First-principles data

Crystal  Space group  Functional  Hill-averaged shear modulus G$_{H}$ [GPa]  Aggregate Young's modulus Y (VRH) [GPa]  Energy relative to the rock-salt phase [meV/atom]  Voigt-Reuss-Hill Poisson ratio ν$_{VRH}$  Longitudinal sound speed in the polycrystalline material [km/s]  Transverse elastic wave velocity in the polycrystal [km/s]  observed
AgBr  F-43m  r2SCAN+D3(BJ)+SOC  1.37  4.06  64.94  0.480  2.638  0.512  AgBr (Fm-3m): shear modulus = 8.8 GPa, Young's modulus = 24.7 GPa, longitudinal speed of sound = 3.06 km/s (low temperature, LA phonon velocity near zone centre); AgBr (rock salt, Fm-3m): Poisson's ratio = 0.399 (single crystal, 300 K, Hill average of measured single-crystal constants, ultrasonic pulse)